First-principles data

In2PSb (Cm), (010) surface, 10.9 Å film
functional: HSE06 hybrid DFT
surface energy: 0.47 J/m2

IrNb<sub>2</sub>S<sub>6</sub> (C2/m), atomically thin sheet, 2 monolayers
functional: r2SCAN+D3(BJ)
mean distance to the nearest neighbour: 2.410 Å
height between the outermost atoms: 9.203 Å
mean spacing of the layers: 6.035 Å

NiSiO<sub>3</sub> (C2/c)
functional: DFT (PBEsol)
remark: without LO-TO splitting
top optical phonon: 1014 cm-1

(11-20) hexagonal TaB<sub>2</sub> surface, 7.7 Å thick film
functional: DFT-LDA
work function: 5.07 eV
observed: TaB2 (P6/mmm): work function 4.06 eV (extrapolated to 0 K from linear high-temperature dependence)